[r²SCAN+rVV10] W(110), with half a layer of O in threefold hollows (2×1), after adsorbing 3.5 F per nm², 1.13 nm² cell (remark: from a provisional projection): ⟨ICOHP⟩ before modification (intact back bonds to O and W, surface W receiving 1 added F) = -2.70 eV, avg. ICOHP of intact W–O/W–W back bonds, after modification, surface W with 1 added F = -2.63 eV